First-principles data

- MgCoCuO4 (Imma, no. 74), neutral O vacancy (3-fold site), cell size N_atoms = 28: r2SCAN (remark: doubtful) net spin moment of the cell 7.995 μB, largest spin moment on one atom 1.628 μB
- CsIrS2 (P6_3/mmc, no. 194), (11-20) surface plane, 9.4 Å thick film: HSE06 theoretical smallest direct gap 1.404 eV
- barium hafnium sulfide (Cmmm, no. 65), Bi on the Hf site, substituted fraction x = 1/6: HSE06 theoretical widest gap near the Fermi level 1.643 eV, theoretical gap between filled and empty levels 0.306 eV, net spin moment of the cell 1 μB, largest spin moment on one atom 0.148 μB
- Au2Zn2Al (Cmc2_1, no. 36), (110) surface plane, 12.5 Å thick film: HSE06 density of states within about 0.2 eV of the Fermi level 0.220 states/eV per atom
- SrGe2O5 (P-1, no. 2), Al on the Ge site (site 1 of 3), substituted fraction x = 1/8: PBEsol net spin moment of the cell 1 μB, largest spin moment on one atom 0.233 μB
- Ti2Co (I4/mmm, no. 139): LDA (remark: doubtful: it includes the strain energy of another functional's geometry) formation energy -0.32 eV per atom
- NbIrCuAl (F-43m, no. 216): HSE06 theoretical band gap 0.50 eV
- cesium manganese bromide (P6_3/mmc, no. 194): r²SCAN+rVV10 (remark: not the ground state) largest spin moment on one atom 4.585 μB [observed: ordered moment = 3.5 μB (CsNiCl3 type, for Mn, 4.5 K)]
- Y3NiIn5 (P-62m, no. 189), (10-10) surface plane, 19.1 Å thick film: HSE06 density of states within about 0.2 eV of the Fermi level 0.370 states/eV per atom
- Al4PAs3 (P3m1), (11-20) surface, 7.9 Å film: HSE06 mean distance to the nearest neighbour 2.387 Å, distance between the film's outermost nuclei 6.472 Å, shortest distance between two atoms 2.297 Å
- CaPd2Sb (Pnma, no. 62), Ta on the Ca site, substituted fraction x = 1/8: OFR2 density of states within about 0.4 eV of the Fermi level 0.348 states/eV per atom
- CaNiSi2 (P63/mmc): PBEsol (remark: without LO-TO splitting) highest zone-center phonon frequency 354 cm⁻¹